Formula  Case  Functional  Remark  ¹⁷O C_Q [MHz]  Quadrupolar asymmetry parameter η_Q
a-InGaZnO4 cooled at a rate of 270 × 10¹² K/s  O atom (bonded to 1 In and 2 Ga at 1.82 to 2.25 Å), defect-free, quenched sample 2  DFT-r2SCAN  such values missed their lab check; a learned potential made the glass  4.62  0.53